First-principles data

We ran DFT (PBEsol) on Zn2CdCuO4 in P3m1, trigonal (remark: doubtful) and found that its E_form is -1.1 eV per atom.